Simulation summary

* α-Al2O3, Tc replacing Al, charge +3, spin 1/2, about C1 symmetry, nucleus: Tc with 6 O at 1.76 to 1.97 Å, part of the defect and with the most spin: DD-PBE0 on HSE06 geometries (remark: not checked against measurements) quadrupole coupling constant CQ of ⁹⁹Tc -38.4 MHz
* tetragonal SrTiO3 (I4/mcm), Tc on Ti's site, charge -1, spin 1, about C2h symmetry, nucleus: Tc with 6 O at 1.98 to 2.02 Å, part of the defect and with the most spin: HSE06 hybrid DFT (remark: not checked against measurements; some of the distortion may be the host's own) quadrupole coupling constant CQ of ⁹⁹Tc -20.8 MHz, η_EFG 0.13